Computed values

DFT-r2SCAN run on HfV2C in I4/mmm finished: D_calc = 8.88 g/cc, ΔE vs. competing phases = 65 meV atom⁻¹, cohesive energy (E_coh) = 6.31 eV/atom, DOS(EF) = 0.77 per eV per atom
DFT-r2SCAN run on Sn2Zn5Pt3 in #194 finished: ΔEf = -0.46 eV/atom
DFT-r2SCAN run on Be3In2O4 in C2221 finished: D_calc = 5.27 g/cc, ΔE vs. competing phases = 206 meV atom⁻¹, cohesive energy (E_coh) = 5.19 eV/atom, DOS(EF) = 0.13 per eV per atom
DFT-r2SCAN run on La7B in #11 finished: net spin moment = 0.01 μB/atom